## non-crystalline InGaZnO$_4$ formed by cooling at 270 kelvin per picosecond, H atom (of a hydroxyl; nearest O at 1.022 and 1.55 Å; its O has In at 2.12 Å (which has 6 O), In at 2.30 Å (6 O), In at 2.41 Å (4 O)) at interstitial H (charge -1; as a hydroxyl; nearest metals Zn at 2.6 Å, In at 2.7 Å, In at 2.7 Å, In at 2.7 Å and In at 2.9 Å)
HSE06 on r2SCAN geometries results
remark: such values missed their lab check, which had only other elements; a learned potential made the glass; it may ionize in a larger cell; metals trap two of the electrons, and in HSE06 such forms are almost never as stable as charge +1
²H QCC (C_Q): 0.147 MHz
EFG asymmetry parameter η: 0.05